DFT results

With r2SCAN on r2SCAN+rVV10 geometries, we obtain for 2H-MoSe2 (P63/mmc) with Hf on 4.17% of the Mo sites (6.7×10²⁰ cm⁻³) (bulk layered crystal, periodic array of neutral dopants, at the undoped r2SCAN+rVV10 lattice, no spin-orbit coupling) (remark: the same calculation in HSE06 missed its lab check) a computed doping-induced band gap change between the host-like band edges of -0.060 eV.

Calculations on cubic BN (F-43m) containing 1.3×10²¹ cm⁻³ substitutional Se on N sites (1.56% site fraction) (periodic array of neutral dopants, at the undoped r2SCAN lattice, no spin-orbit coupling) with HSE06 on r2SCAN geometries (remark: this method missed its lab check) yield a computed doping-induced band gap change between the host-like band edges of -0.269 eV.

Calculations on cubic SrTiO$_{3}$ (Pm-3m) containing 1.0×10²¹ cm⁻³ substitutional Ge on Ti sites (6.25% site fraction) (periodic array of neutral dopants, at the undoped r2SCAN lattice, no spin-orbit coupling) with LAK on r2SCAN geometries (remark: the same calculation in HSE06 missed its lab check) yield a computed doping-induced band gap change between the host-like band edges of 0.027 eV.

With HSE06 on r2SCAN geometries, we obtain for InAlP2 (P-4m2) with Ge on 12.5% of the Al sites (1.4×10²¹ cm⁻³) (ordered alloy, periodic array of neutral dopants, at the undoped r2SCAN lattice, no spin-orbit coupling) (remark: not checked against measurements; other states lie between the host-like edges) a computed doping-induced band gap change between the host-like band edges of -0.009 eV and a computed energy gap between the highest occupied and lowest unoccupied bands of the doped cell on the k-point mesh of 0.132 eV.